Simulation summary

Formula  Space group  Theory  E_f [eV atom⁻¹]
Mn2GeSe4  P-42m  DFT-PBE  -0.34